DFT results

Crystal & Symmetry & Functional & Remark & Enthalpy of mixing ΔH$_{mix}$ from the F$\bar{4}$3m end members AlN and ScN [meV/atom] \\
\hline
AlN$_2$Sc & P$\bar{4}$m2 & MACE-MPA-0 (machine-learned potential) & - & 115.9 \\
Al$_3$N$_4$Sc & P$\bar{4}$3m & DFT (LDA) & doubtful: it includes the strain energy of another functional's geometry & 81.77 \\